Crystal  Case  Theory  Remark  Result
amorphous SiO2 with 4.1 OH per nm²  reaction O-H* + Ru(tmm)(CO)3 → O-Ru(CO)3(tmm·H)* (Ru(tmm)(CO)3 = tricarbonyl(trimethylenemethane)ruthenium) at a full inhibitor layer of (3-aminopropyl)triethoxysilane (bound by APTES + H* → SiC7H18NO2* + C2H6O; 1.4 per nm²), 1.45 nm² cell  r2SCAN+rVV10  not checked against measurements; an unconfirmed saddle; one patch of a glass that a learned potential made; the slab has a lower form  transition-state energy (relative to the separated reactants) 1.40 eV; activation barrier (from the adsorbed state) 2.04 eV; shift of the transition-state energy by the inhibitor (inhibited less uninhibited surface, each at its best site) 1.24 eV
clean (110) surface of tungsten  reaction [C3H9O3Si]* + HfCl4 → Cl* + [C3H9O3Si]HfCl3* at a full inhibitor layer of trimethoxy(phenyl)silane (bound by SiPh(OMe)3 → SiC9H13O3* + ½ H2; 1.3 per nm²), lateral cell area: 1.48 nm²  rev-vdW-DF2//r2SCAN+rVV10  not checked against measurements; a lower path may exist; the top may be a constrained point on the way into the layer  transition-state energy (relative to the separated reactants) -0.75 eV
clean (0001) surface of ruthenium  reaction Ru(tmm)(CO)3 → Ru(tmm)(CO)2* + CO* (Ru(tmm)(CO)3 = tricarbonyl(trimethylenemethane)ruthenium) at a full inhibitor layer of acetylacetone (enol) (bound by Hacac → C5H7O2* + ½ H2; 2.5 per nm²), less one molecule per cell,, lateral cell area: 1.57 nm²  r2SCAN+rVV10  not checked against measurements; the top may be a constrained point on the way into the layer  transition-state energy (relative to the separated reactants) -0.16 eV; shift of the transition-state energy by the inhibitor (inhibited less uninhibited surface, each at its best site) 3.78 eV
a-Si₃N₄ with an areal density of 4.3 per nm² for NH₂ and 4.3 per nm² for NH  reaction [C4H11O3Si]* + Ru(tmm)(CO)3 → [C4H11O3Si]Ru(tmm)(CO)2* + CO (Ru(tmm)(CO)3 = tricarbonyl(trimethylenemethane)ruthenium) at a full inhibitor layer of butyltrihydroxysilane (bound by Si(nBu)(OH)3 + NH2* → SiC4H11O3* + NH3; 3.4 per nm²), less one molecule per cell,, lateral cell area: 1.16 nm²  ωB97M-V//r2SCAN+rVV10  not checked against measurements; its edge-sharing tetrahedra may be unusually reactive; one patch of a glass that a learned potential made; the reference layer relaxed to a lower form; the slab has a lower form  transition-state energy (relative to the separated reactants) 0.99 eV; activation barrier (from the adsorbed state) 1.79 eV; reaction energy (from the separated reactants to the adsorbed products) 0.59 eV; reaction energy (from the separated reactants to the separated products) 0.61 eV
a-Al₂O₃ with a surface OH coverage of 7.2 per nm²  reaction O-[C4H12NSi]* + AlMe2(OiPr) → O-AlMe(OiPr)* + [C4H12NSi]Me (AlMe2(OiPr) = isopropoxodimethylaluminium) at a full inhibitor layer of bis(dimethylamino)dimethylsilane (bound by SiMe2(NMe2)2 + H* → SiC4H12N* + C2H7N; 1.8 per nm²), less one molecule per cell,, lateral cell area: 1.11 nm²  ωB97M-V//r2SCAN+rVV10  not checked against measurements; from a constrained structure, not a true saddle; one patch of a glass that a learned potential made; other bonds change too; the slab has a lower form  transition-state energy (relative to the separated reactants) -0.85 eV; activation barrier (from the adsorbed state) 1.72 eV
a-HfO₂ with a surface OH coverage of 6.7 per nm²  reaction Ru(tmm)(CO)3 → Ru(tmm)(CO)2* + CO (Ru(tmm)(CO)3 = tricarbonyl(trimethylenemethane)ruthenium) at a full inhibitor layer of acetic acid (bound by AcOH + OH* → C2H3O2* + H2O; 6.7 per nm²), less one molecule per cell,, lateral cell area: 1.19 nm²  ωB97M-V//r2SCAN+rVV10  not checked against measurements; a surface atom is drawn up, over an unknown barrier; from a constrained structure, not a true saddle; one patch of a glass that a learned potential made  transition-state energy (relative to the separated reactants) 4.45 eV; activation barrier (from the adsorbed state) 5.01 eV; shift of the transition-state energy by the inhibitor (inhibited less uninhibited surface, each at its best site) 3.74 eV